With DD-PBE0 on HSE06 geometries, we obtain for the La_Hf-Y_Zr associate in ordered Hf0.5Zr0.5O2 (Pc, no. 7) (polar orthorhombic phase, Hf and Zr in alternate (001) planes, charge -1, spin 1/2, about C1 symmetry, nucleus: La with 8 O at 2.22 to 3.07 Å, part of the defect, 4.71 Å from the atom with the most spin) (remark: this charge is never the stable one; the defect's images may have set the spin's place; the isotropic part lacks core polarization) an isotropic hyperfine constant a_iso of ¹³⁹La of 28.5 MHz and a ¹³⁹La dipolar hyperfine term A_dip (A∥ = A_iso + 2A_dip) of 18.9 MHz. With r2SCAN meta-GGA, we obtain for an α-In2Se3-type monolayer of Ga2SSe2 (S-Ga-Se-Ga-Se from the bottom) (the polar form is the one with its fourfold metal below, in a form with sixfold metals and the middle anion centred (AbCaB), on the polar form's lattice) (remark: not checked against measurements) an energy difference ΔE with respect to the polar phase of 452.76 meV per 5-atom cell. With r²SCAN+rVV10, we obtain for the band of the Si-O stretch of OH bonded to Si (mixed with the motion of the slab's own bonds; the highest in wavenumber of 3 such; one mode per cell) at the reacting site after the step O-H* + Si(nPr)(OMe)3 → O-Si(OMe)3* + C3H8 on α-cristobalite SiO2(101) slab bearing 4.9 single silanols (≡Si-OH) per square nanometer of surface (1.6 nm² per periodic cell) (remark: not checked against measurements; the product may have lower forms) an IR intensity per cell with the field normal to the surface of 18 km/mol. With harmonic transition-state theory on optB88-vdW//rev-vdW-DF2, we obtain for the reaction Ir(MeCp)(chd)* + H* → Ir(chd)* + MeCpH* on Ir(211) (MeCpH: 1-methylcyclopentadiene, chd: 1,3-cyclohexadiene) (remark: the same calculation in rev-vdW-DF2 missed its lab check on barriers; an adsorbate's ring lies on the surface, and has nearly left its metal; the saddle is only one stage's, and another may be higher; DFT didn't follow the whole path) a log10(kf/s⁻¹) at 200 °C, per site at unit coverages of -11.4, a log10(kf/s⁻¹) at 300 °C, per site at unit coverages of -7.2 and a log10(kf/s⁻¹) at 400 °C, per site at unit coverages of -4.3. Calculations on the Au_Si defect in beta-silicon nitride (P63/m, no. 176) (charge -3, atom: N with 2 Si at 1.62 Å and 1 Au at 2.46 Å, 2.5 Å from the defect) with r2SCAN meta-GGA yield a net Bader charge on N in the ground state of -2.18 e and a Bader charge difference Δq of N (defective minus pristine crystal) of 0.13 e. With HSEsol, we obtain for the B_Si-P_Si associate in hafnon (hafnium silicate) (lowest formation energy configuration for each q) (remark: the pair may not be bound; not checked against measurements) a relaxation volume ΔV_rel of the -2 charge state, Fermi energy at the valence band edge of -1.4 Å^3, a relaxation volume in charge state -2 with the Fermi level at the conduction band minimum of -8.6 Å^3, a biaxial strain coefficient of the formation energy ((001) plane, tensile strain positive) in charge state -2, Fermi energy at the valence-band maximum of 64 meV/%, a strain derivative of the defect formation energy for uniaxial stress along [100] (tensile strain positive), charge state -2, EF at the VBM, minimum over defect orientations of 25 meV/% and a max. dE_f/dε over orientations (uniaxial stress ∥ [100], tensile ε > 0, q = -2, EF = E_VBM) of 35 meV/%. With r²SCAN+rVV10, we obtain for an isolated Sb adatom at the A-type step (square microfacet) of Pt(111) (remark: this method missed its lab check on barriers; the slab's magnetism may be an artefact) a hopping activation energy on the upper side of the step, on the terrace of 0.296 eV, an activation energy for adatom hopping along the foot of the step of 0.664 eV, an activation energy for hopping down over the step edge, starting at the upper edge of 0.617 eV, an ESB for a descending hop (descent transition state relative to terrace transition state) of 0.218 eV, a step-down diffusion barrier via atomic exchange, relative to the upper-edge site of 0.544 eV and an excess energy of the exchange-descent transition state over the terrace-diffusion transition state of 0.145 eV. Calculations on zinc and tungsten co-doped ZrO2, antipolar orthorhombic phase (Pbca), at 3.12% and 3.12% of cation sites, respectively (unstressed, disorder represented by a single Zr30ZnWO64 quasirandom cell) with r2SCAN meta-GGA (remark: not checked against measurements) yield a shortest axis of the pseudocubic unit cell of 5.037 Å, an intermediate pseudocubic lattice constant of 5.092 Å and a longest pseudocubic lattice parameter of 5.257 Å. Calculations on amorphous TaC with one added Re atom (initially placed in the largest voids and relaxed, averaged over sites) with PBEsol on r²SCAN geometries (remark: not checked against measurements; a learned potential made the glass; the glass settled further at some sites; an estimate, as the glass settled further at some sites) yield a heat of solution relative to bulk Re of -0.24 eV. With r²SCAN+rVV10 with HSE06 band edges, we obtain for the Se_O defect in α-molybdenum trioxide (substitutional on Wyckoff letter c (multiplicity 4), molybdenum coordination number 1, mean neighbour distance 1.67 Å) (remark: not converged with the cell's size; an unsure finite-size correction; a lower state may be missing; such peaks were too low in GaN) a photoluminescence peak energy for radiative recombination of a conduction-band electron with the defect in charge state +6 of 1.32 eV. With PBEsol on HSE06 geometries, we obtain for the B_Al-S_N associate in w-aluminum nitride (Q = 0, S = 1/2, point group ~Cs) (remark: this charge is never the stable one) a spin population summed over all Al atoms of 0.30 electrons, a spin population summed over all B atoms of 0.41 electrons, a spin population summed over all N atoms of 0.27 electrons and a spin population summed over all S atoms of 0.02 electrons. Calculations on amorphous CaMgSi2O6 with one added Mg atom (mean over the most stable site of each cell) with HSE06 on r²SCAN geometries (remark: not checked against measurements; a learned potential made the glass) yield a (+2/0) transition level above the valence band of 4.38 eV. With r2SCAN meta-GGA, we obtain for a Ga atom (bonded to 5 O; 3.21 Å from the defect) at an O vacancy (charge +2; the missing O was bonded to 3 In and 1 Ga; nearest metals In at 2.4 Å, In at 2.5 Å, In at 2.5 Å, Ga at 2.5 Å and Ga at 3.2 Å) in amorphous 1:4:1 indium-gallium-zinc oxide (remark: such values missed their lab check; a learned potential made the glass; includes a lasting rearrangement of the glass) a ⁷¹Ga quadrupole coupling C_Q (eQV_zz/h) of -30.4 MHz and a ηQ of 0.54. With ωB97M-V/SMD//B3LYP-D4, we obtain for In–O bond cleavage in In(OH)2(H2O)-OIn(OH)2(H2O) (a cluster model of In2O3) by aqueous NH2OH attacking through its O atom (3 extra explicit H2O, [etchant] = 1 M, incoming ligand coordinates to the metal first) (remark: this method missed its lab check; includes the metal's uptake of water; the metal may hold too few waters; forms with a further bridge, which can be much lower, were left out) a reactant-complex free energy at 25 °C, referenced to the free reactants of -39.6 kJ mol⁻¹, a G_rel of the 1st TS (forming In–N bond, 25 °C, zero at separated reactants) of -33.5 kJ mol⁻¹, a Gibbs energy change at 25 °C from the separated reactants to the first intermediate (bond uncleaved, metal bearing a new group other than water) of -66.2 kJ mol⁻¹, a G(TS2) − G(separated reactants), In–O forming, In–N breaking, 25 °C of -23.0 kJ mol⁻¹, a G(INT2) − G(separated reactants) at 25 °C (bond intact, new non-aqua ligand on the metal) of -49.6 kJ mol⁻¹ and a G(product complex) − G(separated reactants) at 25 °C of -23.9 kJ mol⁻¹. With HISS, we obtain for substitutional F at the O site in a-InGaZnO with In:Ga:Zn = 5:1:3 (O site originally coordinated by Zn (1.99 Å) and two In (2.05 and 2.09 Å)) (remark: a learned potential made the glass; not checked against measurements; one site in one model) a Fermi level, counted upwards from the conduction band minimum, at which the ion takes two electrons and parts into a neutral O vacancy and a distant ion (charge +1) of 0.21 eV. Calculations on P21/c HfO2 with 12.5% of the cations replaced by Al and 6.25% by W (unstressed, disorder represented by a single Hf26Al4W2O64 quasirandom cell) with DFT (PBEsol) (remark: not checked against measurements) yield a shortest axis of the pseudocubic unit cell of 5.054 Å, an intermediate pseudocubic lattice constant of 5.091 Å and a longest pseudocubic lattice parameter of 5.281 Å. Calculations on interstitial B at the coincidence interface of B20 CoSi(001) with N-terminated TiN(111) (one solute atom per 1.15 nm², matched at 6:15 surface cells, rotated by 0°, TiN strained by 1.5% and -2.4%) with r2SCAN meta-GGA (remark: not checked against measurements; an idealized interface, with no sites tried inside the TiN; r2SCAN probably overstates its magnetism; may not be fully relaxed; the host has moments that may be an artifact; the interface was relaxed in a higher electronic state) yield a minimum segregation energy over all sites, referenced to an interstitial site in bulk CoSi (negative = attractive) of -3.50 eV. With HISS, we obtain for interstitial O near the interface of SiO2 on Si(111) (0.5 Å into the Si from interface 2, bonded to 2 Si at charge 0, bonded to 2 Si at charge -2) (remark: one site in one model; one charge is only metastable; its depth differs with its charge; the same calculation in HSE06 missed its lab check) an E(0/-2) − EV, with EV of Si of 3.04 eV. Calculations on the band of the O-H stretch of OH bonded to two Zr (4 modes per cell) on hydroxylated monoclinic ZrO2(001), with 7.5 bridging OH per nm² (1.1 nm² cell) with HSE06-D3(BJ) (remark: not checked against measurements) yield an IR intensity per cell with the field normal to the surface of 53 km/mol. Calculations on the N_O-H_i associate in quartz-type germanium dioxide (charge +1, spin 1/2, about C1 symmetry, nucleus: N with 1 H at 1.04 Å and 2 Ge at 1.91 to 1.92 Å, part of the defect and with the most spin) with DD-PBE0 on HSE06 geometries yield an a_iso(¹⁴N) of 44.1 MHz, a dipolar hyperfine coupling T of ¹⁴N (A∥ = A_iso + 2T) of 44.3 MHz, a quadrupolar coupling constant CQ for nitrogen-14 of 3.71 MHz and a ∫(ρ↑ − ρ↓) dV over the atom's Voronoi cell of 0.886 electrons. Calculations on the Vac_B defect in zinc-blende boron nitride (total spin moment of 2 μB in the -1 charge state and 1 μB in the -2 charge state) with r2SCAN meta-GGA (remark: such values missed their lab check) yield a Franck–Condon energy EFC in final charge state -1, from the ground-state geometry of initial charge state -2 of 0.37 eV, an electron–phonon coupling strength (Huang–Rhys factor) in charge state -1, from the geometry of charge state -2 of 3.3, a 1D effective phonon energy ħΩ, charge -1, -1/-2 CCD of 90 meV, a Franck–Condon energy EFC in final charge state -2, from the ground-state geometry of initial charge state -1 of 0.36 eV, an electron–phonon coupling strength (Huang–Rhys factor) in charge state -2, from the geometry of charge state -1 of 3.3 and a 1D effective phonon energy ħΩ, charge -2, -1/-2 CCD of 88 meV. Calculations on AlCl3 adsorbed on Al/Sc-terminated Al3Sc(111) precovered with 2.5 (MeCp) per nm² (slab cell with a surface area of 2.03 nm²) with RPBE//rev-vdW-DF2 (remark: the same calculation in rev-vdW-DF2 missed its lab check on clean surfaces; the surface itself rearranges; the layer rearranges into a higher form than its reference, and a lower one may exist; an adsorbed state may be short-lived; it may split as it lands; may include a further rebuilding of the surface) yield an adsorption energy ΔE_ads (exothermic negative) of 0.13 eV. Calculations on a bilayer of H-WSTe (S-W-Te from the bottom) in AbA AbA stacking (stacking order: bottom → top, anions: uppercase) with optB86b-vdW (remark: not checked against measurements; rough, as the gap is nearly or fully closed; sensitive to the choice of valence shells) yield an energy relative to AbA BcB stacking of 83.33 meV per unit cell and an interlayer gap Δz between the interfacial atomic planes of 3.846 Å. With TASK on r²SCAN+rVV10 geometries, we obtain for γ-InSe (R3m) with Cl on 2% of the Se sites (3.4×10²⁰ cm⁻³) (bulk layered crystal, periodic array of neutral dopants, site beside 3 In (in its layer's upper half, along z), at the undoped r2SCAN+rVV10 lattice, no spin-orbit coupling) (remark: not checked against measurements) a calculated bandgap of the undoped material of 1.487 eV. Calculations on one H2 molecule in amorphous Hf2Si2O5N2 (at one cell's bottleneck, in a ring of 1 Hf, 5 Si, 4 N and 2 O atoms, centred 1.98 Å from the nearest atom of the undisturbed glass, closest contact H to O 2.15 Å) with r²SCAN+rVV10 (remark: not checked against measurements; a learned potential made the glass) yield a percolation barrier for permeation through the glass, measured from the free gas of 0.90 eV, a migration barrier from the lowest-energy site to the highest saddle point on the most favorable path through the glass of 0.91 eV and a change in the permeation barrier due to zero-point motion of 0.14 eV. With r²SCAN+rVV10, we obtain for the band of the Si-H stretch of SiH bonded to Ge and two Si (one mode per cell) beside the reacting site before the step PH3(g) → PH2* + H* (at two bonded surface atoms (bare Ge and bare Ge)) on otherwise H-covered Si(110) (1.3 nm² cell) (remark: not checked against measurements) an IR intensity per cell with the field normal to the surface of 5.1 km/mol. With TASK on r²SCAN geometries, we obtain for cubic SrTiO3 (Pm-3m) with Nb on 6.25% of the Ti sites (1.0×10²¹ cm⁻³) (periodic array of neutral dopants, at the undoped r2SCAN lattice, no spin-orbit coupling) (remark: not checked against measurements; forms that distort the whole host were lower) an electron–dopant scattering potential (rms matrix element × cell volume) for states 0.80 Å⁻¹ apart and 0.09 eV from the band edge of 23 eV Å³. Calculations on the reaction Hf-O + NH3 → Hf-NH2 + H-O of one molecule with one Hf-O bond in a-HfAl2O5 (r(Hf–O) = 1.95 Å, θ(Hf–O–Al) = 161°, one bond selected for low ETS, attacked Hf CN = 6 (O), leaving O CN = 1 (Al) + 1 (Hf)) with r²SCAN+rVV10 (remark: this method missed its lab check on reaction energies; a learned potential made the glass; other bonds change too; the search is unsure in glasses with a metal; the attacked bond doesn't fully break; includes a lasting rearrangement of the glass) yield a reaction energy relative to the gas-phase molecule and the pristine glass (negative = exothermic) of 0.17 eV. With r²SCAN+rVV10//rev-vdW-DF2, we obtain for the reaction NiCp(NO)* + H* → Ni(NO)* + CpH* on Ni/Si-terminated NiSi(111) precovered with 2.6 H per nm² (slab cell with a surface area of 1.16 nm²) (remark: the same calculation in rev-vdW-DF2 missed its lab check on clean surfaces' barriers; the layer rearranges into a higher form than its reference, and a lower one may exist; a lower path, on which other bonds change too, may exist; only an estimate, as no saddle converged; further bonds break past the saddle) an E_act vs. separately adsorbed reactants of 2.15 eV. With r²SCAN with a full core hole, we obtain for an O atom (of a hydroxyl; neighbours In at 2.18 Å (which has 6 O), In at 2.23 Å (5 O), In at 2.32 Å (5 O); H at 0.998 Å; 1.0 Å from the defect) at interstitial H (charge +1; as a hydroxyl; nearest metals In at 2.6 Å, Ga at 2.7 Å, In at 2.7 Å, In at 2.9 Å and In at 3.0 Å) in amorphous 3:1:1 indium-gallium-zinc oxide (smeared by 1 eV, energy axis anchored to the peak position measured for ZnO) (remark: not checked against measurements; a learned potential made the glass) a peak absorption cross section at the oxygen K edge (1st peak out of 3) of 0.88 Mb, a maximum cross-section σ_max of O K-edge absorption peak 2 of 3 of 0.95 Mb and an O K-edge XANES intensity at the top of peak 3 of 3 (as a cross section) of 1.30 Mb. Calculations on a Ga atom (neighbours O at 1.86, 1.86, 1.91 and 2.11 Å; H at 1.63 Å; nearest metal Zn at 2.97 Å; 1.63 Å from the defect) at an O vacancy holding one H (charge -1; as H on metal; the missing O was bonded to 1 In, 2 Ga and 1 Zn; nearest metals Ga at 1.6 Å, Ga at 1.8 Å, Zn at 2.5 Å, In at 2.8 Å and Ga at 3.3 Å) in amorphous 2:3:1 indium-gallium-zinc oxide with HSE06 ΔSCF on r²SCAN geometries (remark: not checked against measurements; a learned potential made the glass; metals trap two of the electrons, and in HSE06 such forms are almost never as stable as charge +1; without the cell's charged background, about 0.2 eV higher per unit of positive charge) yield a Ga 2p BE shift vs. mean Ga BE of the defect-free film of -0.62 eV. Calculations on interstitial O near the interface of amorphous HfO2 on amorphous In2O3 (0.3 Å into the amorphous HfO2 from interface 2, bonded to 1 Hf + 2 O at charge +2, bonded to 3 Hf at charge -2, Fermi level at the VBM of amorphous In2O3, against O2 molecules) with r2SCAN meta-GGA (remark: one site in one model; not checked against measurements) yield an E_f (q = +1) of 0.80 eV and an E_f (q = 0) of 0.53 eV.